Computed values

Crystal, Space group, Theory, Energy of formation [eV/atom]
NiRh2Te2, Ibam, r2SCAN, -0.3
Fe7GaAl4, P-3m1, r2SCAN, -0.2
lithium strontium orthosilicate (Li2SrSiO4), P3121, r2SCAN+rVV10, -2.9
Cd2SiS4, I-42m, r2SCAN+rVV10, -0.8